DFT results

crystal; space group; functional; remark; formation enthalpy [eV/atom]
tetragonal Sn2O; I4_1/amd; MACE-MPA-0 (machine-learned potential); -; -0.60
Ga3Al3As5Sb; P3m1; PET-OMat-S (machine-learned potential); -; -0.33
Ca3PbF8; Pm-3m; PBEsol+D3; -; -3.87
monoclinic Sr4RhNbO8; C2/m; PBE; doubtful: it includes the strain energy of another functional's geometry; -2.47
monoclinic MnRhSb6; C2/m; PBEsol; -; -0.19
cubic ordered Ge0.125Si0.875; P-43m; rSCAN; doubtful: it includes the strain energy of another functional's geometry; 0.01
tetragonal ordered NaTa0.5Nb0.5O3; P4/m; PBEsol; -; -2.66
monoclinic Hf3Si3N8; Pm; PBE; doubtful: it includes the strain energy of another functional's geometry; -1.15
Al3GaSb2As2; Pmm2; PBEsol; -; -0.22
AuAgCd6; R-3m; PET-OMat-S (machine-learned potential); -; -0.02
monoclinic ordered Y3Sc0.5Al0.5N4; C2/m; PBEsol; -; -1.73
hexagonal ZrWSi2; P-6m2; LDA; -; -0.26
trigonal ScCu2AlO4; P312; PW91; doubtful: it includes the strain energy of another functional's geometry; -2.21
tetragonal AgAuHgSiTe4; I-4; PBE; doubtful: it includes the strain energy of another functional's geometry; -0.07
CaSrZr2O6; Amm2; PBE; -; -3.24
trigonal ordered Cd0.25Zn0.75S; P3m1; r²SCAN; doubtful: it includes the strain energy of another functional's geometry; -0.91